InGaZnO$_4$ in the amorphous state, Zn atom (neighbours O at 1.86, 2.01, 2.03 and 2.12 Å; nearest metal Ga at 2.77 Å), pristine structure from quench run 1 by HSE06 ΔSCF on r2SCAN geometries (remark: not checked against measurements; a learned potential made the glass) => Zn 2p binding energy relative to the average for zinc in the defect-free film 0.63 eV